Computed values

Crystal & Symmetry & Case & Method & Result & experiment \\
\hline
MoY$_{2}$O$_{6}$ & P321 & - & r²SCAN+U & crystallographic density D$_{x}$ 5.19 g/cm3; ΔE vs. competing phases 51 meV/atom & - \\
In$_{4}$Y$_{2}$O$_{9}$ & P6$_{3}$cm & - & r2SCAN meta-GGA & crystallographic density D$_{x}$ 6.29 g/cm3; E$_{coh}$ 5.35 eV/atom & - \\
CaNaSbTe$_{3}$ & Cm & - & r²SCAN+rVV10 & crystallographic density D$_{x}$ 4.93 g/cm3; ΔE vs. competing phases 26 meV/atom; E$_{coh}$ 3.25 eV/atom & - \\
Zr4Fe3RuGe4 & P-42m & - & r2SCAN meta-GGA & crystallographic density D$_{x}$ 7.74 g/cm3; ΔE vs. competing phases 35 meV/atom; E$_{coh}$ 5.52 eV/atom; electronic density of states at the Fermi level N(E$_{F}$) 0.44 per eV per atom & - \\
Be$_{2}$Si$_{2}$As$_{3}$P & C2 & - & r2SCAN meta-GGA & crystallographic density D$_{x}$ 3.73 g/cm3; ΔE vs. competing phases 4 meV/atom; E$_{coh}$ 3.94 eV/atom & - \\
Co2ZnAl & Fm-3m & - & r2SCAN meta-GGA & crystallographic density D$_{x}$ 7.60 g/cm3; E$_{coh}$ 3.83 eV/atom; electronic density of states at the Fermi level N(E$_{F}$) 0.313 per eV per atom & - \\
Ti$_{2}$BC & Pmmm & without spin polarization & r2SCAN meta-GGA & crystallographic density D$_{x}$ 4.68 g/cm3; E$_{coh}$ 6.72 eV/atom; electronic density of states at the Fermi level N(E$_{F}$) 0.34 per eV per atom & - \\
Ba6Mn5Cr2O3(PO4)(P2O7)5 & P1 & - & r²SCAN+U & crystallographic density D$_{x}$ 4.17 g/cm3 & - \\
ReW$_{5}$Al$_{4}$N$_{12}$ & Amm2 & - & r2SCAN meta-GGA & crystallographic density D$_{x}$ 10.72 g/cm3; ΔE vs. competing phases 47 meV/atom; E$_{coh}$ 6.29 eV/atom; electronic density of states at the Fermi level N(E$_{F}$) 0.19 per eV per atom & - \\
Fe$_{42}$WSi$_{13}$As$_{2}$ & I4mm & - & r2SCAN meta-GGA & crystallographic density D$_{x}$ 7.61 g/cm3; ΔE vs. competing phases 39 meV/atom; E$_{coh}$ 4.83 eV/atom; electronic density of states at the Fermi level N(E$_{F}$) 0.64 per eV per atom & - \\
tetragonal tungsten bronze W$_{5}$K$_{3}$O$_{15}$ & - & - & r2SCAN meta-GGA & crystallographic density D$_{x}$ 7.22 g/cm3; ΔE vs. competing phases -8 meV/atom; E$_{coh}$ 6.07 eV/atom; electronic density of states at the Fermi level N(E$_{F}$) 0.25 per eV per atom & - \\
SnZr$_{3}$O$_{8}$ & P$\bar{4}$3m & - & r2SCAN meta-GGA & crystallographic density D$_{x}$ 6.41 g/cm3; ΔE vs. competing phases 48 meV/atom; E$_{coh}$ 6.81 eV/atom & - \\
NiCa$_{25}$S$_{24}$ & Immm & - & r2SCAN meta-GGA & crystallographic density D$_{x}$ 2.64 g/cm3; ΔE vs. competing phases 32 meV/atom; E$_{coh}$ 4.88 eV/atom & - \\
alpha-GaAsO$_{4}$ & - & - & r2SCAN meta-GGA & crystallographic density D$_{x}$ 4.20 g/cm3; ΔE vs. competing phases -60 meV/atom; E$_{coh}$ 4.50 eV/atom & density = 4.2 g/cm³ (hexagonal, calculated from X-ray cell) \\
WHf$_{15}$O$_{32}$ & P1 & - & r2SCAN meta-GGA & crystallographic density D$_{x}$ 10.16 g/cm3; ΔE vs. competing phases 24 meV/atom; E$_{coh}$ 7.72 eV/atom & - \\
Cu$_{2}$GeTe$_{3}$ & Imm2 & - & r2SCAN meta-GGA & crystallographic density D$_{x}$ 6.01 g/cm3; ΔE vs. competing phases 12 meV/atom; E$_{coh}$ 3.20 eV/atom; electronic density of states at the Fermi level N(E$_{F}$) 0.16 per eV per atom & Cu2GeTe3 (diamond type): density = 6.11 g/cm³ (calculated from lattice constant, X-ray) \\
PbTiO4 & P2/c & - & r²SCAN+rVV10 & crystallographic density D$_{x}$ 7.52 g/cm3; ΔE vs. competing phases 3 meV/atom; E$_{coh}$ 5.44 eV/atom & - \\
YAl2 & Fd-3m & - & DFT (PBEsol) & crystallographic density D$_{x}$ 3.99 g/cm3; ΔE vs. competing phases -82 meV/atom; electronic density of states at the Fermi level N(E$_{F}$) 0.70 per eV per atom & density = 3.933 g/cm³ (X-ray density) \\
RhAgS$_{2}$ & R3m & - & r²SCAN+rVV10 & crystallographic density D$_{x}$ 6.37 g/cm3; ΔE vs. competing phases 27 meV/atom; E$_{coh}$ 4.21 eV/atom & - \\
CrIn$_{36}$Zn$_{3}$N$_{40}$ & Pm & - & r2SCAN meta-GGA & crystallographic density D$_{x}$ 6.69 g/cm3; E$_{coh}$ 3.65 eV/atom & - \\
LiCa3Fe12Ti16O48 & Cm & - & r²SCAN+U & crystallographic density D$_{x}$ 4.64 g/cm3; ΔE vs. competing phases 38 meV/atom & - \\
Co8Ge13Te11 & P1 & - & r2SCAN meta-GGA & crystallographic density D$_{x}$ 7.12 g/cm3; ΔE vs. competing phases 28 meV/atom; E$_{coh}$ 3.64 eV/atom & - \\
Pb$_{2}$CaSb$_{2}$ & R$\bar{3}$m & - & r2SCAN meta-GGA & crystallographic density D$_{x}$ 6.88 g/cm3; ΔE vs. competing phases -51 meV/atom; E$_{coh}$ 3.07 eV/atom; electronic density of states at the Fermi level N(E$_{F}$) 0.04 per eV per atom & - \\
Ti$_{2}$GaGeTe$_{2}$ & P$\bar{4}$m2 & - & r2SCAN meta-GGA & crystallographic density D$_{x}$ 7.02 g/cm3; E$_{coh}$ 4.03 eV/atom; electronic density of states at the Fermi level N(E$_{F}$) 0.269 per eV per atom & - \\